Simulation summary

Q: What does vdW-DF-cx give for WNbSeTe3 (P3m1)?
A: The density of states within about 0.4 eV of the Fermi energy is 0.505 states/eV per atom.

Task: estimate the TASK result for MnNi2Al3 (P4/mmm).
Answer: density of states within about 0.4 eV of the Fermi energy 0.403 states/eV per atom and highest spin magnetic moment among all atomic sites 3.429 μB

Task: estimate the r2SCAN meta-GGA result for Fe5Co6Ga (Cmmm) (+2.25% shear deformation between [001] and [010]).
Answer: density of states within about 0.4 eV of the Fermi energy 0.274 states/eV per atom, spin polarization ratio near the Fermi energy 8.92 %, highest spin magnetic moment among all atomic sites 3.093 μB, E(ε) − E(0) 2.681 meV per atom and stress in shear 3.347 GPa

Q: What does DFT (PBEsol) give for TiNbMoCu (Pmmm) (+0.5% (001) biaxial strain)?
A: The density of states within about 0.4 eV of the Fermi energy is 0.866 states/eV per atom, the E(ε) − E(0) is 0.526 meV per atom and the avg. in-plane stress (+ = tension) is 1.272 GPa.

Q: What does HSE06 hybrid DFT give for VSnS3Se (Ima2) (-1% (001) biaxial strain)?
A: The density of states within about 0.4 eV of the Fermi energy is 0.222 states/eV per atom, the spin polarization ratio near the Fermi energy is 61.39 % and the highest spin magnetic moment among all atomic sites is 1.169 μB.

Task: estimate the DFT (PBEsol) result for Sb3Se4 (P63/m).
Answer: density of states within about 0.4 eV of the Fermi energy 0.443 states/eV per atom

Task: estimate the r2SCAN meta-GGA result for Mn4Co8Sn3Si (R-3m).
Answer: density of states within about 0.4 eV of the Fermi energy 0.449 states/eV per atom, spin polarization ratio near the Fermi energy 24.89 % and highest spin magnetic moment among all atomic sites 3.449 μB

Q: What does vdW-DF give for Pd2AgCu3 (I4/mmm) (I4/mmm order with 67% unlike pairs)?
A: The density of states within about 0.4 eV of the Fermi energy is 0.264 states/eV per atom.

Q: What does r2SCAN meta-GGA give for FeSb2O6 (P-31m) (P-31m order with 67% unlike pairs)?
A: The density of states within about 0.4 eV of the Fermi energy is 0.310 states/eV per atom, the spin polarization ratio near the Fermi energy is -95.14 % and the highest spin magnetic moment among all atomic sites is 3.745 μB.

Task: estimate the HSE06 hybrid DFT result for UCo2Ni2In (Imm2).
Answer: density of states within about 0.4 eV of the Fermi energy 0.491 states/eV per atom

Task: estimate the DFT (PBEsol) result for RuAg7 (I4/mmm).
Answer: density of states within about 0.4 eV of the Fermi energy 0.703 states/eV per atom, shear modulus (VRH average) 35.70 GPa, Young's modulus (Voigt–Reuss–Hill average) 98.17 GPa, highest zone-center phonon frequency of the computed cell 194.4 1/cm, highest spin magnetic moment among all atomic sites 0.849 μB and VRH Poisson's ratio 0.375

Task: estimate the DFT (PBEsol) result for In5Ga3As8 (C2/m) (remark: doubtful).
Answer: density of states within about 0.4 eV of the Fermi energy 0.490 states/eV per atom